{"compound": "MgIr₈", "space_group": "I4/mmm", "method": "DFT-PBEsol", "net magnetic moment μ [μ_B/atom]": 0.00}